First-principles data

Task: estimate the r2SCAN result for an O atom (bonded to 1 Ga and 2 Zn; 2.82 Å from the defect) at an O vacancy (charge 0; the missing O was bonded to 3 Ga; nearest metals Ga at 1.4 Å, Ga at 1.7 Å, Ga at 2.1 Å, Ga at 3.5 Å and Ga at 3.5 Å) in In-Ga-Zn oxide (amorphous, 1:3:2 metal atomic ratio) (remark: not checked against measurements; a learned potential made the glass; with the core hole its sign may differ).
Answer: initial-state O 1s binding-energy shift (relative to its element's mean in the defect-free film) -0.80 eV and initial-state O 1s binding-energy shift (relative to the same atom without the defect) -0.08 eV

Task: estimate the r2SCAN on r2SCAN+rVV10 geometries result for an N atom (bonded to 3 C, and to Ru of the surface) of intact adsorbed NMe3 on (2×2)-O/Ru(0001) (0.25 ML, hcp hollow) (coverage 0.99 per nm²).
Answer: Bader charge of N (ground state) -1.08 e, Bader charge of N (with the core hole, counting its charge) -1.11 e and adsorbate's gain of Bader electrons with the core hole (which overstates the charge transfer) 0.34

Q: What does transition-state theory on r2SCAN on r2SCAN+rVV10 geometries give for one Ne atom in organosilicate glass (SiCOH) with one methyl group to each Si (modelled as Si22C22O33H66) (remark: not checked against measurements; the glass is a bond-switching model; uncertain by an order of magnitude or more; a real film may be far more permeable; in some cells the gas only turns or shifts at the saddle, or what the saddle joins is unconfirmed, or the barrier is only a lower bound for its path, or one of the path's saddles is unconfirmed, so the barrier may be too low)?
A: The log10 of the permeability in mol/(m s Pa) (dilute gas, 25 °C, median over 5 cells) is -17.1, the log10 of the permeability in mol/(m s Pa) (dilute gas, 200 °C, median over 5 cells) is -15.6 and the log10 of the permeability in mol/(m s Pa) (dilute gas, 400 °C, median over 5 cells) is -14.9.

Q: What does ωB97M-V//ωB97X-D3(BJ) give for the gas-phase dissociation InMe(NHMe)⁺ → In(NHMe)⁺ + CH3 (remark: not checked against measurements)?
A: The dissociation energy at 0 K is 1.97 eV.

Q: What does CCSD(T)//ωB97X-D3(BJ) give for the gas-phase ion-pair formation e⁻ + RuF(CO)2 → RuF(CO)⁻ + CO⁺ + e⁻ (remark: not checked against measurements)?
A: The thermochemical threshold energy at 0 K is 13.87 eV.

Task: estimate the r2SCAN result for an In atom (bonded to 6 O; 3.47 Å from the defect) at interstitial H (charge -1; as H on metal; nearest metals In at 1.8 Å, Ga at 2.3 Å, Ga at 2.9 Å, In at 3.0 Å and Ga at 3.2 Å) in a-In-Ga-O (cation ratio In:Ga = 1:1) (remark: such values missed their lab check, which had only other elements; a learned potential made the glass; usually not the lowest form at this charge).
Answer: quadrupole coupling C_Q of ¹¹⁵In -196 MHz and field-gradient asymmetry η 0.31

Q: What does r2SCAN-D4//ωB97X-D3(BJ) give for the gas-phase dissociative ionization e⁻ + Ge(O)Me → GeO⁺ + CH3 + 2 e⁻ (remark: not checked against measurements)?
A: The thermochemical threshold energy at 0 K is 11.50 eV.

Task: estimate the r2SCAN + Landauer transport result for the (110) twin boundary in B20 CoSi (remark: this method missed its lab check on pure metals' clean boundaries; a lower structure may exist; sensitive to the cell, as the crystal has few channels; may not be converged).
Answer: specific resistance of one spin channel alone (spin up) 32.5 fΩ m² and specific resistance of one spin channel alone (spin down) 838 fΩ m²

Task: estimate the HSE06 on r2SCAN geometries result for a Ga atom (bonded to 4 O; 2.95 Å from the defect) at interstitial H (charge -1; as a hydroxyl; nearest metals Ga at 2.4 Å, Zn at 2.7 Å, In at 2.7 Å, In at 2.9 Å and Ga at 2.9 Å) in amorphous InGaZnO4 of low density (4.75 g/cm³) (remark: such values missed their lab check; a learned potential made the glass; it may ionize in a larger cell; metals trap two of the electrons, and in HSE06 such forms are almost never as stable as charge +1).
Answer: quadrupole coupling C_Q of ⁷¹Ga 21.1 MHz

Task: estimate the r2SCAN-D4//ωB97X-D3(BJ) result for the gas-phase dissociative electron attachment e⁻ + GeCl4(NMe3) → GeCl3(NMe3)⁻ (as loosely held pieces) + Cl (remark: not checked against measurements).
Answer: thermochemical threshold energy at 0 K 0.01 eV

Task: estimate the LAK on r2SCAN geometries result for a Ga atom (bonded to 4 O at 1.79 to 1.92 Å) in In-Ga-Zn oxide (amorphous, 2:1:1 metal atomic ratio) (defect-free, quenched sample 2) (remark: such values missed their lab check; a learned potential made the glass).
Answer: quadrupole coupling C_Q of ⁷¹Ga 19.5 MHz

Q: What does HSE06 on r2SCAN+rVV10 geometries give for wurtzite ZnO with uncompensated vacancies on 4.17% of the O sites (stress-free, Zn48O46 cell, uniform polarization reversal through the layered hexagonal structure) (remark: not checked against measurements)?
A: The switching barrier is 137.9 meV per formula unit.